formula; symmetry; system; theory; remark; result
hexagonal ordered Cs0.5Rb0.5YSe2; P-6m2; -; PBEsol; -; calculated band gap 1.77 eV
cubic Zn4MoTi; F-43m; -; PBEsol; without LO-TO splitting; maximum zone-center phonon frequency (no LO-TO splitting) 362 cm-1
monoclinic ordered Mg0.5Hg0.5S; Cm; -; PBEsol; doubtful; "average ε∞ 6.381; long-wavelength index of refraction (isotropic average) 2.526"
tetragonal ZnPt2ScLa; I-4m2; -3% biaxial strain parallel to (001); HSE06; -; volume 20.3 Å³/atom